DFT results

## InAl6P7 (space group I-4m2), neutral In_i defect, supercell of 28 atoms
r2SCAN results
maximum change in position of a host atom: 1.711 Å